Simulation summary

Within r²SCAN+rVV10, N-Si glass (48 at.% Si, balance N, 2.539 g/cm3) (remark: a learned potential made the glass; this method failed its lab check; its conductivities tend to be low) is found to have an AF thermal conductivity at room temperature of 1.07 W/m-K and a thermal diffusivity D at room temperature of 0.591 mm²/s.